{"formula": "Sr5Ga2Bi", "sg": "I4/mcm", "xc": "DFT-r2SCAN", "per-atom electron population of the occupied Bi(6p) states": 4.9, "occupied Bi 6p band center relative to the Fermi level [eV]": -2.22}